Relaxed structures from a DFT study of H2O2 adsorbed on bare Al(111)

They can include metastable forms and reference structures, such as a clean host or a free molecule. Learned potentials proposed many of the starting structures, and made any amorphous part.

A slab (Al64H2O2), relaxed in r2SCAN+rVV10 with the first 32 atoms held:
68
Lattice="11.281 0 0 -5.6405 9.7697 0 0 0 24" pbc="T T F"
Al 0 1.628 5
Al 2.82 1.628 5
Al 5.641 1.628 5
Al 8.461 1.628 5
Al -1.41 4.071 5
Al 1.41 4.071 5
Al 4.23 4.071 5
Al 7.051 4.071 5
Al -2.82 6.513 5
Al 0 6.513 5
Al 2.82 6.513 5
Al 5.641 6.513 5
Al -4.23 8.956 5
Al -1.41 8.956 5
Al 1.41 8.956 5
Al 4.23 8.956 5
Al 1.41 0.814 7.303
Al 4.23 0.814 7.303
Al 7.051 0.814 7.303
Al 9.871 0.814 7.303
Al 0 3.257 7.303
Al 2.82 3.257 7.303
Al 5.641 3.257 7.303
Al 8.461 3.257 7.303
Al -1.41 5.699 7.303
Al 1.41 5.699 7.303
Al 4.23 5.699 7.303
Al 7.051 5.699 7.303
Al -2.82 8.141 7.303
Al 0 8.141 7.303
Al 2.82 8.141 7.303
Al 5.641 8.141 7.303
Al 5.607 0.004 9.6
Al 11.251 0.007 9.601
Al 1.404 2.439 9.635
Al 4.192 2.423 9.627
Al -1.399 2.451 9.61
Al 7.073 2.462 9.562
Al -2.825 4.906 9.597
Al -0.003 4.923 9.64
Al 2.799 4.867 9.631
Al 5.614 4.88 9.609
Al -1.39 7.329 9.632
Al 1.369 7.304 9.642
Al 4.193 7.323 9.613
Al 7.022 7.329 9.586
Al 2.806 9.766 9.605
Al 2.811 0.012 9.701
Al 5.782 1.726 11.796
Al 8.511 1.651 11.915
Al 4.223 4.041 11.937
Al -1.4 4.103 11.896
Al 7.079 4.121 11.902
Al 2.788 6.49 11.933
Al 5.59 6.484 11.93
Al -2.847 6.555 11.896
Al -4.368 8.899 11.851
Al 1.369 8.983 11.893
Al 4.172 8.951 11.943
Al 0.006 1.605 11.975
Al 1.409 4.06 11.974
Al -1.427 8.96 12.002
Al 2.781 1.627 12.068
Al -0.01 6.534 12.456
O 3.692 0.486 13.312
H 3.303 0.209 14.154
O -0.092 6.741 14.183
H -0.061 5.994 14.783

A slab (Al64H2O2), relaxed in r2SCAN+rVV10 with the first 32 atoms held:
68
Lattice="11.281 0 0 -5.6405 9.7697 0 0 0 24" pbc="T T F"
Al 0 1.628 5
Al 2.82 1.628 5
Al 5.641 1.628 5
Al 8.461 1.628 5
Al -1.41 4.071 5
Al 1.41 4.071 5
Al 4.23 4.071 5
Al 7.051 4.071 5
Al -2.82 6.513 5
Al 0 6.513 5
Al 2.82 6.513 5
Al 5.641 6.513 5
Al -4.23 8.956 5
Al -1.41 8.956 5
Al 1.41 8.956 5
Al 4.23 8.956 5
Al 1.41 0.814 7.303
Al 4.23 0.814 7.303
Al 7.051 0.814 7.303
Al 9.871 0.814 7.303
Al 0 3.257 7.303
Al 2.82 3.257 7.303
Al 5.641 3.257 7.303
Al 8.461 3.257 7.303
Al -1.41 5.699 7.303
Al 1.41 5.699 7.303
Al 4.23 5.699 7.303
Al 7.051 5.699 7.303
Al -2.82 8.141 7.303
Al 0 8.141 7.303
Al 2.82 8.141 7.303
Al 5.641 8.141 7.303
Al 8.469 0.011 9.571
Al 11.255 0.008 9.598
Al 1.399 2.442 9.637
Al 7.055 2.445 9.575
Al -1.407 2.454 9.607
Al -0.011 4.899 9.626
Al 5.586 4.869 9.618
Al 8.443 4.89 9.588
Al 1.367 7.315 9.637
Al 4.18 7.321 9.619
Al 7.009 7.327 9.573
Al -0.053 9.745 9.635
Al 2.83 0.004 9.724
Al 4.18 2.414 9.653
Al 2.779 4.872 9.662
Al -1.407 7.351 9.714
Al 5.772 1.684 11.813
Al -2.96 6.487 11.846
Al 1.512 9.068 11.807
Al 8.531 1.682 11.903
Al -1.417 4.109 11.919
Al 7.039 4.086 11.912
Al 5.536 6.48 11.94
Al -4.354 8.88 11.859
Al 4.222 8.97 11.932
Al 0.006 1.632 11.953
Al 4.185 4.027 11.976
Al 1.381 4.077 12.022
Al 2.742 6.526 11.976
Al 2.765 1.632 12.095
Al -0.043 6.485 12.072
Al -1.511 8.907 12.248
O 3.51 0.48 13.442
O -0.651 7.696 13.435
H 4.089 0.865 14.114
H -0.01 8 14.093

A slab (Al64H2O2), relaxed in r2SCAN+rVV10 with the first 32 atoms held:
68
Lattice="11.281 0 0 -5.6405 9.7697 0 0 0 24" pbc="T T F"
Al 0 1.628 5
Al 2.82 1.628 5
Al 5.641 1.628 5
Al 8.461 1.628 5
Al -1.41 4.071 5
Al 1.41 4.071 5
Al 4.23 4.071 5
Al 7.051 4.071 5
Al -2.82 6.513 5
Al 0 6.513 5
Al 2.82 6.513 5
Al 5.641 6.513 5
Al -4.23 8.956 5
Al -1.41 8.956 5
Al 1.41 8.956 5
Al 4.23 8.956 5
Al 1.41 0.814 7.303
Al 4.23 0.814 7.303
Al 7.051 0.814 7.303
Al 9.871 0.814 7.303
Al 0 3.257 7.303
Al 2.82 3.257 7.303
Al 5.641 3.257 7.303
Al 8.461 3.257 7.303
Al -1.41 5.699 7.303
Al 1.41 5.699 7.303
Al 4.23 5.699 7.303
Al 7.051 5.699 7.303
Al -2.82 8.141 7.303
Al 0 8.141 7.303
Al 2.82 8.141 7.303
Al 5.641 8.141 7.303
Al 0.001 0.003 9.629
Al 2.802 0.008 9.607
Al 5.625 0.002 9.606
Al -1.403 2.442 9.623
Al 1.399 2.443 9.627
Al 7.05 2.45 9.591
Al 4.2 2.456 9.603
Al 2.823 4.879 9.61
Al 5.623 4.899 9.605
Al 8.457 4.887 9.595
Al -1.403 7.333 9.626
Al 1.406 7.313 9.635
Al 4.239 7.331 9.613
Al 7.033 7.346 9.613
Al 2.835 9.758 9.611
Al 0.012 4.918 9.656
Al 5.634 1.673 11.849
Al 8.458 1.612 11.94
Al -1.421 4.04 11.921
Al 4.228 4.059 11.944
Al 7.045 4.072 11.911
Al -2.841 6.491 11.866
Al 2.838 6.483 11.912
Al -1.452 8.982 11.941
Al 1.453 8.979 11.935
Al -0.005 1.605 11.966
Al 2.818 1.626 11.96
Al 1.42 4.031 11.952
Al 5.649 6.518 11.951
Al -4.24 8.948 11.961
Al 4.236 8.944 11.982
Al -0.022 6.404 12.346
O 0.004 8.205 12.753
O 0.011 6.174 14.377
H 0.51 5.392 14.655
H 0.429 6.952 14.772

A slab (Al64H2O2), relaxed in r2SCAN+rVV10 with the first 32 atoms held:
68
Lattice="11.281 0 0 -5.6405 9.7697 0 0 0 24" pbc="T T F"
Al 0 1.628 5
Al 2.82 1.628 5
Al 5.641 1.628 5
Al 8.461 1.628 5
Al -1.41 4.071 5
Al 1.41 4.071 5
Al 4.23 4.071 5
Al 7.051 4.071 5
Al -2.82 6.513 5
Al 0 6.513 5
Al 2.82 6.513 5
Al 5.641 6.513 5
Al -4.23 8.956 5
Al -1.41 8.956 5
Al 1.41 8.956 5
Al 4.23 8.956 5
Al 1.41 0.814 7.303
Al 4.23 0.814 7.303
Al 7.051 0.814 7.303
Al 9.871 0.814 7.303
Al 0 3.257 7.303
Al 2.82 3.257 7.303
Al 5.641 3.257 7.303
Al 8.461 3.257 7.303
Al -1.41 5.699 7.303
Al 1.41 5.699 7.303
Al 4.23 5.699 7.303
Al 7.051 5.699 7.303
Al -2.82 8.141 7.303
Al 0 8.141 7.303
Al 2.82 8.141 7.303
Al 5.641 8.141 7.303
Al 2.809 0.016 9.629
Al 11.266 0.005 9.589
Al 4.186 2.43 9.632
Al 7.003 2.439 9.617
Al 9.829 2.444 9.574
Al 2.771 4.86 9.617
Al 5.656 4.896 9.568
Al 8.437 4.894 9.603
Al -4.223 7.338 9.611
Al -1.419 7.325 9.649
Al 1.358 7.303 9.638
Al 4.23 7.327 9.579
Al 2.766 9.759 9.613
Al 1.411 2.47 9.719
Al 0.01 4.891 9.735
Al -0.043 9.759 9.658
Al 4.337 4.178 11.793
Al 2.918 6.547 11.814
Al -0.14 1.607 11.85
Al 8.356 1.598 11.937
Al -1.54 3.992 11.863
Al 7.041 4.085 11.932
Al 5.703 6.562 11.906
Al -4.239 8.992 11.924
Al 4.21 8.962 11.908
Al 5.56 1.645 11.97
Al -2.802 6.511 11.973
Al 1.362 8.925 11.962
Al -1.439 8.96 12.026
Al 2.77 1.609 12.078
Al -0.031 6.521 12.12
Al 1.32 4.058 12.253
O 2.166 2.832 13.434
O 0.743 5.395 13.486
H 2.802 3.152 14.09
H 0.187 5.137 14.235

A slab (Al64H2O2), relaxed in r2SCAN+rVV10 with the first 32 atoms held:
68
Lattice="11.281 0 0 -5.6405 9.7697 0 0 0 24" pbc="T T F"
Al 0 1.628 5
Al 2.82 1.628 5
Al 5.641 1.628 5
Al 8.461 1.628 5
Al -1.41 4.071 5
Al 1.41 4.071 5
Al 4.23 4.071 5
Al 7.051 4.071 5
Al -2.82 6.513 5
Al 0 6.513 5
Al 2.82 6.513 5
Al 5.641 6.513 5
Al -4.23 8.956 5
Al -1.41 8.956 5
Al 1.41 8.956 5
Al 4.23 8.956 5
Al 1.41 0.814 7.303
Al 4.23 0.814 7.303
Al 7.051 0.814 7.303
Al 9.871 0.814 7.303
Al 0 3.257 7.303
Al 2.82 3.257 7.303
Al 5.641 3.257 7.303
Al 8.461 3.257 7.303
Al -1.41 5.699 7.303
Al 1.41 5.699 7.303
Al 4.23 5.699 7.303
Al 7.051 5.699 7.303
Al -2.82 8.141 7.303
Al 0 8.141 7.303
Al 2.82 8.141 7.303
Al 5.641 8.141 7.303
Al 2.787 0.012 9.588
Al 11.254 0.013 9.623
Al -1.406 2.449 9.625
Al 1.416 2.438 9.596
Al 4.242 2.43 9.614
Al 7.061 2.441 9.645
Al -2.796 4.891 9.647
Al 2.85 4.867 9.57
Al 5.659 4.884 9.616
Al 4.235 7.327 9.597
Al 7.014 7.352 9.579
Al 0.008 9.749 9.636
Al 2.813 9.763 9.633
Al -0.003 4.899 9.706
Al -1.385 7.31 9.651
Al 1.398 7.326 9.709
Al -2.982 6.633 11.823
Al -1.561 9.009 11.84
Al 2.8 1.641 11.946
Al -0.022 1.66 11.944
Al 1.517 4.043 11.86
Al 4.3 4.034 11.941
Al 2.904 6.432 11.856
Al 5.605 6.527 11.946
Al -4.342 9.022 11.947
Al 5.646 1.606 11.958
Al 8.455 1.63 12.009
Al 7.085 4.087 11.968
Al 4.175 8.954 11.957
Al -1.4 4.047 12.061
Al 1.41 8.964 12.07
Al 0.062 6.499 12.199
O -0.796 5.295 13.388
O 0.606 7.852 13.427
H -1.43 5.633 14.039
H 1.147 7.601 14.191

A slab (Al64H2O2), relaxed in r2SCAN+rVV10 with the first 32 atoms held:
68
Lattice="11.281 0 0 -5.6405 9.7697 0 0 0 24" pbc="T T F"
Al 0 1.628 5
Al 2.82 1.628 5
Al 5.641 1.628 5
Al 8.461 1.628 5
Al -1.41 4.071 5
Al 1.41 4.071 5
Al 4.23 4.071 5
Al 7.051 4.071 5
Al -2.82 6.513 5
Al 0 6.513 5
Al 2.82 6.513 5
Al 5.641 6.513 5
Al -4.23 8.956 5
Al -1.41 8.956 5
Al 1.41 8.956 5
Al 4.23 8.956 5
Al 1.41 0.814 7.303
Al 4.23 0.814 7.303
Al 7.051 0.814 7.303
Al 9.871 0.814 7.303
Al 0 3.257 7.303
Al 2.82 3.257 7.303
Al 5.641 3.257 7.303
Al 8.461 3.257 7.303
Al -1.41 5.699 7.303
Al 1.41 5.699 7.303
Al 4.23 5.699 7.303
Al 7.051 5.699 7.303
Al -2.82 8.141 7.303
Al 0 8.141 7.303
Al 2.82 8.141 7.303
Al 5.641 8.141 7.303
Al 0.012 0.007 9.604
Al 8.468 0.014 9.622
Al 4.249 2.44 9.603
Al -1.396 2.466 9.643
Al 7.044 2.461 9.614
Al 0.006 4.864 9.638
Al 2.795 4.867 9.626
Al 5.611 4.886 9.614
Al 8.414 4.913 9.57
Al -4.235 7.335 9.607
Al -1.414 7.313 9.624
Al 1.403 7.315 9.633
Al 4.223 7.333 9.613
Al -2.802 9.751 9.589
Al 0.006 9.767 9.604
Al 1.42 2.462 9.67
Al -1.589 4.184 11.832
Al 2.901 1.589 11.871
Al 5.679 1.625 11.929
Al 8.469 1.662 11.931
Al 6.946 4.092 11.936
Al 2.816 6.522 11.931
Al 5.607 6.536 11.929
Al -2.883 6.572 11.929
Al -1.379 8.902 11.936
Al -4.218 8.978 11.938
Al 1.424 8.957 11.94
Al 0.035 1.632 11.971
Al 4.157 4.058 11.958
Al 0.025 6.44 11.964
Al 4.247 8.998 11.963
Al 1.665 4.299 13.163
O 0.434 2.88 13.308
H 0.176 2.774 14.236
O 1.71 4.478 14.879
H 2.204 5.175 15.309

A slab (Al64H2O2), relaxed in r2SCAN+rVV10 with the first 32 atoms held:
68
Lattice="11.281 0 0 -5.6405 9.7697 0 0 0 24" pbc="T T F"
Al 0 1.628 5
Al 2.82 1.628 5
Al 5.641 1.628 5
Al 8.461 1.628 5
Al -1.41 4.071 5
Al 1.41 4.071 5
Al 4.23 4.071 5
Al 7.051 4.071 5
Al -2.82 6.513 5
Al 0 6.513 5
Al 2.82 6.513 5
Al 5.641 6.513 5
Al -4.23 8.956 5
Al -1.41 8.956 5
Al 1.41 8.956 5
Al 4.23 8.956 5
Al 1.41 0.814 7.303
Al 4.23 0.814 7.303
Al 7.051 0.814 7.303
Al 9.871 0.814 7.303
Al 0 3.257 7.303
Al 2.82 3.257 7.303
Al 5.641 3.257 7.303
Al 8.461 3.257 7.303
Al -1.41 5.699 7.303
Al 1.41 5.699 7.303
Al 4.23 5.699 7.303
Al 7.051 5.699 7.303
Al -2.82 8.141 7.303
Al 0 8.141 7.303
Al 2.82 8.141 7.303
Al 5.641 8.141 7.303
Al 1.411 2.396 9.536
Al 5.62 0.032 9.589
Al 8.458 0.028 9.589
Al -1.411 2.494 9.627
Al 4.22 2.467 9.617
Al 7.031 2.487 9.62
Al 2.805 4.913 9.619
Al 5.627 4.909 9.648
Al -1.416 7.347 9.595
Al 4.218 7.313 9.629
Al 7.031 7.33 9.625
Al -2.828 9.765 9.615
Al 5.627 9.753 9.607
Al -2.809 4.902 9.657
Al -0.032 4.915 9.716
Al 1.404 7.32 9.688
Al 1.449 3.836 11.744
Al 1.395 9.099 11.836
Al -0.011 1.543 11.881
Al 2.839 1.551 11.931
Al 5.619 1.692 11.944
Al 8.461 1.697 11.916
Al -2.843 6.555 11.933
Al -4.255 8.926 11.94
Al 4.184 8.931 11.927
Al -1.409 8.993 11.95
Al 4.194 4.094 11.968
Al 7.052 4.12 11.974
Al 5.592 6.519 11.995
Al -0.055 6.637 11.994
Al 2.792 6.519 12.085
Al -1.363 4.084 12.254
O 1.303 6.373 13.273
O -0.822 4.402 13.911
H 1.115 5.657 13.904
H -1.463 4.499 14.621

A slab (Al64H2O2), relaxed in rev-vdW-DF2 with the first 32 atoms held:
68
Lattice="11.4311 0 0 -5.7155 9.8996 0 0 0 24.3192" pbc="T T F"
Al 0 1.65 5.066
Al 2.857 1.65 5.066
Al 5.716 1.65 5.066
Al 8.573 1.65 5.066
Al -1.429 4.125 5.066
Al 1.429 4.125 5.066
Al 4.286 4.125 5.066
Al 7.145 4.125 5.066
Al -2.857 6.6 5.066
Al 0 6.6 5.066
Al 2.857 6.6 5.066
Al 5.716 6.6 5.066
Al -4.286 9.075 5.066
Al -1.429 9.075 5.066
Al 1.429 9.075 5.066
Al 4.286 9.075 5.066
Al 1.429 0.825 7.4
Al 4.286 0.825 7.4
Al 7.145 0.825 7.4
Al 10.002 0.825 7.4
Al 0 3.3 7.4
Al 2.858 3.3 7.4
Al 5.716 3.3 7.4
Al 8.573 3.3 7.4
Al -1.429 5.775 7.4
Al 1.429 5.775 7.4
Al 4.286 5.775 7.4
Al 7.145 5.775 7.4
Al -2.857 8.249 7.4
Al 0 8.249 7.4
Al 2.858 8.249 7.4
Al 5.716 8.249 7.4
Al 2.841 0.007 9.724
Al 4.266 2.483 9.731
Al 7.155 2.476 9.725
Al -2.849 4.943 9.73
Al 2.874 4.933 9.738
Al 5.709 4.957 9.735
Al -4.293 7.436 9.739
Al -1.413 7.425 9.745
Al 4.311 7.421 9.737
Al -0.007 9.895 9.73
Al 2.894 9.885 9.736
Al -1.41 2.471 9.762
Al 1.425 2.474 9.757
Al 0.025 4.98 9.796
Al 1.44 7.399 9.755
Al -5.702 9.898 9.756
Al 5.735 1.67 12.006
Al -2.846 6.559 12.024
Al 0.015 1.61 12.14
Al 2.878 1.628 12.117
Al 8.592 1.609 12.125
Al -1.418 4.069 12.108
Al 1.461 4.063 12.133
Al 4.312 4.095 12.108
Al 7.169 4.104 12.088
Al 2.891 6.551 12.063
Al 5.753 6.586 12.113
Al -4.269 9.053 12.117
Al -1.452 9.081 12.09
Al 1.504 9.075 12.081
Al 4.322 9.045 12.15
Al -0.006 6.449 12.521
O 0.03 8.277 12.878
O 0.045 6.24 14.579
H 0.59 5.472 14.85
H 0.447 7.045 14.965

A slab (Al64H2O2), relaxed in vdW-DF2 with the first 32 atoms held:
68
Lattice="11.5698 0 0 -5.7849 10.0198 0 0 0 24.6144" pbc="T T F"
Al 0 1.67 5.128
Al 2.892 1.67 5.128
Al 5.785 1.67 5.128
Al 8.678 1.67 5.128
Al -1.446 4.175 5.128
Al 1.446 4.175 5.128
Al 4.338 4.175 5.128
Al 7.231 4.175 5.128
Al -2.892 6.68 5.128
Al 0 6.68 5.128
Al 2.892 6.68 5.128
Al 5.785 6.68 5.128
Al -4.338 9.185 5.128
Al -1.446 9.185 5.128
Al 1.446 9.185 5.128
Al 4.338 9.185 5.128
Al 1.446 0.835 7.49
Al 4.338 0.835 7.49
Al 7.231 0.835 7.49
Al 10.124 0.835 7.49
Al 0 3.34 7.49
Al 2.892 3.34 7.49
Al 5.785 3.34 7.49
Al 8.678 3.34 7.49
Al -1.446 5.845 7.49
Al 1.446 5.845 7.49
Al 4.338 5.845 7.49
Al 7.231 5.845 7.49
Al -2.892 8.349 7.49
Al 0 8.349 7.49
Al 2.892 8.349 7.49
Al 5.785 8.349 7.49
Al 2.862 0.014 9.827
Al 4.314 2.503 9.845
Al -4.333 7.51 9.85
Al -1.442 7.512 9.842
Al 1.487 7.487 9.839
Al 4.397 7.51 9.841
Al -0.01 9.997 9.847
Al 0.029 0.008 9.869
Al -1.427 2.507 9.909
Al 1.44 2.539 9.883
Al 7.244 2.485 9.859
Al -2.873 4.981 9.875
Al 2.919 4.993 9.86
Al 5.788 4.997 9.852
Al 0.023 5.061 9.949
Al 2.948 10.008 9.861
Al 5.805 1.628 12.157
Al -2.884 6.607 12.185
Al 2.993 6.632 12.2
Al 1.559 9.078 12.241
Al -4.274 9.184 12.245
Al -1.446 9.158 12.243
Al 8.678 1.548 12.328
Al 0.039 1.663 12.311
Al 2.915 1.669 12.258
Al -1.478 4.059 12.347
Al 4.386 4.13 12.257
Al 7.248 4.106 12.263
Al 1.466 4.18 12.338
Al 5.865 6.663 12.253
Al 4.447 9.168 12.312
Al -0.109 6.42 12.889
O 0.041 8.273 13.003
O -0.008 6.385 14.989
H 0.406 7.197 15.34
H 0.476 5.622 15.361

A slab (Al64H2O2), relaxed in RPBE with the first 32 atoms held:
68
Lattice="11.4942 0 0 -5.7471 9.9543 0 0 0 24.4536" pbc="T T F"
Al 0 1.659 5.095
Al 2.873 1.659 5.095
Al 5.748 1.659 5.095
Al 8.621 1.659 5.095
Al -1.437 4.148 5.095
Al 1.437 4.148 5.095
Al 4.31 4.148 5.095
Al 7.184 4.148 5.095
Al -2.873 6.636 5.095
Al 0 6.636 5.095
Al 2.873 6.636 5.095
Al 5.748 6.636 5.095
Al -4.31 9.125 5.095
Al -1.437 9.125 5.095
Al 1.437 9.125 5.095
Al 4.31 9.125 5.095
Al 1.437 0.829 7.441
Al 4.31 0.829 7.441
Al 7.184 0.829 7.441
Al 10.058 0.829 7.441
Al 0 3.319 7.441
Al 2.873 3.319 7.441
Al 5.748 3.319 7.441
Al 8.621 3.319 7.441
Al -1.437 5.807 7.441
Al 1.437 5.807 7.441
Al 4.31 5.807 7.441
Al 7.184 5.807 7.441
Al -2.873 8.295 7.441
Al 0 8.295 7.441
Al 2.873 8.295 7.441
Al 5.748 8.295 7.441
Al 2.861 0.003 9.773
Al -1.421 2.485 9.804
Al 1.432 2.486 9.801
Al 4.288 2.496 9.777
Al 7.192 2.49 9.772
Al -2.867 4.973 9.778
Al 0.021 5.005 9.841
Al 2.883 4.963 9.785
Al 5.738 4.986 9.782
Al 1.441 7.442 9.81
Al -4.317 7.478 9.785
Al -1.42 7.464 9.802
Al 4.328 7.464 9.784
Al -0.008 9.949 9.784
Al 2.902 9.94 9.785
Al -5.737 9.952 9.8
Al 5.759 1.689 12.063
Al 7.2 4.135 12.137
Al -2.872 6.601 12.082
Al 2.901 6.595 12.117
Al 1.494 9.131 12.145
Al 0.008 1.625 12.181
Al 2.888 1.641 12.162
Al 8.632 1.627 12.171
Al -1.432 4.102 12.154
Al 1.459 4.093 12.176
Al 4.325 4.124 12.153
Al 5.775 6.63 12.158
Al -4.3 9.107 12.163
Al -1.458 9.133 12.153
Al 4.334 9.104 12.191
Al -0.009 6.505 12.581
O 0.024 8.337 12.992
O 0.021 6.223 14.73
H 0.538 5.421 14.937
H 0.497 6.973 15.132
